First-principles data

Within PBE, Al2 C1 O1 in Pna2₁ is found to have a formation enthalpy of -1.23 eV/atom.